Q: What does LDA give for orthorhombic GeCu2O4 (Fddd) (-1% equibiaxial strain in (110))?
A: The net magnetization is 0.00 Bohr magnetons per atom.

Q: What does mBEEF give for trigonal Cu3Rh2Pt (P3m1) (lattice fixed to that of Ru3Rh2Pt)?
A: The net magnetization is 0.21 Bohr magnetons per atom.

Q: What does r²SCAN give for tetragonal MnSnAl (P4_2/mmc)?
A: The net magnetization is 0.89 Bohr magnetons per atom.

Q: What does LDA give for trigonal CrTi2SiC4 (P3m1)?
A: The net magnetization is 0.24 Bohr magnetons per atom.

Task: estimate the r²SCAN result for W2MnRu (Fm-3m).
Answer: net magnetization 0.55 Bohr magnetons per atom

Task: estimate the MS-B86bl result for HfTi2Cu3 (P-3m1) (on the lattice of HfTi2Zn3).
Answer: net magnetization 0.48 Bohr magnetons per atom

Q: What does LAK give for VZrCrRu (P4mm) (on the lattice of TaZrCrRu) (remark: doubtful)?
A: The net magnetization is 0.19 Bohr magnetons per atom.

Task: estimate the GGA-PBEsol result for Y2VFeO2Se4 (C2/m).
Answer: net magnetization 0.23 Bohr magnetons per atom

Q: What does HSEsol give for cubic Ba2CrTeO6 (Fm-3m)?
A: The net magnetization is 0.40 Bohr magnetons per atom.

Q: What does v2-sregTM give for Sc2VAlN (P4/mmm)?
A: The net magnetization is 0.23 Bohr magnetons per atom.

Task: estimate the LDA result for TaVRu2 (P4/mmm) (on the lattice of ZrVRu2).
Answer: net magnetization 0.31 Bohr magnetons per atom

Q: What does OFR2 give for tetragonal Li3UO4 (I4/mmm) (+2% [100] uniaxial strain)?
A: The net magnetization is 0.12 Bohr magnetons per atom.